formula & method & remark & result \\
\hline
Au/Mg(0001) (single adatom, B step, triangular microfacet) & DFT (PBEsol) & the same calculation in r2SCAN+rVV10 missed its lab check on barriers; the adatom is metastable, as it's lower once it enters or rearranges the surface & Ed on the upper terrace (hop mechanism) 0.032 eV; hop barrier for an adatom attached at the step's foot, moving along the step 0.337 eV; step-descent barrier by hopping, from the upper step edge 0.382 eV; EES (hopping), descent saddle relative to terrace saddle 0.254 eV; activation energy for step descent via the exchange mechanism, starting at the upper edge 0.007 eV; excess energy of the exchange-descent transition state over the terrace-diffusion transition state -0.122 eV \\
a single Pd adatom at an A step (with a square microfacet) of Ir(111) & RPBE & the same calculation in r2SCAN+rVV10 missed its lab check on barriers & Ed on the upper terrace (hop mechanism) 0.172 eV; hop barrier for an adatom attached at the step's foot, moving along the step 0.577 eV; step-descent barrier by hopping, from the upper step edge 0.378 eV; EES (hopping), descent saddle relative to terrace saddle 0.095 eV \\